| formula | symmetry | system | theory | remark | result |
|---|---|---|---|---|---|
| Zn3BeSe4 | I-42m | V_Zn defect, Wyckoff site 2a, (x, y, z) = (0, 0, 0), atomic chemical potentials minimizing the defect formation energy | r²SCAN with HSE06 band edges | - | charge-state +2 formation energy (E_F at the VB maximum) 1.54 eV; charge-state -1 formation energy (E_F at the VB maximum) 2.45 eV; charge-state -2 formation energy (E_F at the VB maximum) 3.55 eV |
| tin sesquioxide | R-3 | S_O defect | r²SCAN+rVV10 with HSE06 band edges | - | no. of unpaired e⁻ (charge +1) 1; no. of unpaired e⁻ (charge 0) 0.00; no. of unpaired e⁻ (charge -2) 0.00 |
| Pb0.489Sr0.511Se | Fm-3m | random alloy | r²SCAN+rVV10 | - | mean separation between nearest-neighbor lead and selenium atoms 3.10 Å; mean separation between nearest-neighbor strontium and selenium atoms 3.10 Å |
| Sr2GeSe4 | Ama2 | self-trapped hole | r²SCAN+rVV10 | - | stabilisation energy of the self-trapped state 0.14 eV; trap level above the valence band edge 0.66 eV; energy cost of the lattice distortion 0.52 eV |
| Bi4Cu4S9 | Pnma | As on S's site, site 4c at 0.19 0.25 0.25, in the growth that favours it most | r²SCAN with HSE06 band edges | - | E_form (E_F at midgap) 0.79 eV |
| Sc5SeS5 | C2/m | (001) face, terminated by half a plane of S over Sc, S and Sc | DFT (r2SCAN) | - | work function Φ 3.82 eV |
| CaMg2As2 | P-3m1 | Mg_i defect, growth conditions giving the lowest defect formation energy | r²SCAN with HSE06 band edges | further charges may be stable | charge-state +2 formation energy (E_F at the VB maximum) -0.52 eV; charge-state +1 formation energy (E_F at the VB maximum) 1.28 eV; charge-state 0 formation energy (E_F at the VB maximum) 3.16 eV |
| Sr4Hf3SnO12 | P-1 | Al on Sn's site, in the growth that favours it most | r²SCAN with HSE06 band edges | further charges may be stable | charge-state 0 formation energy (E_F at the VB maximum) 1.61 eV; charge-state -1 formation energy (E_F at the VB maximum) 2.69 eV |